DFT results

Q: What does r²SCAN give for Cu₄La₂Ge₃Si (#115)?
A: The plasma frequency is 4.24 eV, the square root of the mean-square Fermi velocity is 6.09 ×10⁵ m/s, the figure of merit ρ_0λ is 17.7 ×10⁻¹⁶ Ω m², the ω_p,min is 3.77 eV, the largest intraband plasma frequency is 4.46 eV and the resistivity–mean free path product along the best axis is 15.7 ×10⁻¹⁶ Ω m².

Task: estimate the r²SCAN result for intermetallic ScV₄Mn₅ (#123).
Answer: wavelength of the dip in R(λ) 480 nm and reflectivity at the dip wavelength 45 %